First-principles data

We ran HSE06 on NaCu3Se2 [C2/m] and found that its calculated min. direct gap is 0.83 eV.
We ran r2SCAN on orthorhombic BaLaCuS3 [#62] and found that its elongation of the Wulff shape is 1, its Wulff shape flatness is 1.2, its Wulff area fraction of the main facet family is 44 %, its area-averaged γ of the equilibrium crystal shape (ECS) is 0.545 J/m², its formation energy E_f of 5 nm NPs is -1.887 eV/atom and its sphericity of the equilibrium crystal shape is 0.89.
When triclinic Y7AlNb8O32 [#1] is calculated with r2SCANh, the calculated bandgap energy is 4.92 eV.
When orthorhombic PbNb2O6 [#62] is calculated with r2SCAN, the ρ is 6.72 g/cm3, the energy above the convex hull of competing phases is 6 meV atom⁻¹ and the cohesive energy per atom is 6.24 eV/atom. When PbNb2O6 (phase not stated) is measured, the density is 6.6 g/cm³ (298 K).
When orthorhombic Ca2InN [#63] is calculated with r2SCAN, the heat of formation is -0.84 eV/atom.
We ran r2SCAN on the (001) facet of tetragonal MnFeAl4 [#123] (remark: on the first side of (001), next to Al) and found that its DFT-r2SCAN reaction barrier for H2 dissociation starting from the free molecule and clean surface is 0.41 eV, its final-state energy for H2 dissociation onto adjacent sites (r2SCAN) is -0.75 eV and its transition-state energy ETS for dissociative adsorption of H2 (r²SCAN) is 0.41 eV.
We ran r2SCAN+rVV10 on cubic MgHg3S4 [#215] and found that its atomic volume is 24.8 Å3/atom.
When orthorhombic SrPd2Ga5 [#71] is calculated with r2SCAN, the heat of formation is -0.56 eV/atom.
We ran r2SCAN on Cu3Ag2 [P4/nmm] and found that its modulus of rigidity is 31 GPa and its tensile modulus is 86 GPa.
We ran r2SCAN on the Al interstitial (Al_{i}) in tetragonal Sr4Ti3O10 [#139] (remark: may include the filling of a band) and found that its interstitial aluminum binding energy is -2.05 eV and its single-Al insertion potential is -0.68 V.
We ran r2SCAN on tetragonal Mn31InN32 [#139] and found that its ρ is 6.29 g/cm3, its energy above the convex hull of competing phases is 25 meV atom⁻¹, its cohesive energy per atom is 4.54 eV/atom and its density of states at the Fermi energy is 0.32 per eV per atom.
When the (121) facet of orthorhombic TaGe [#71] is calculated with r2SCAN, the surface energy σ is 1.79 J/m².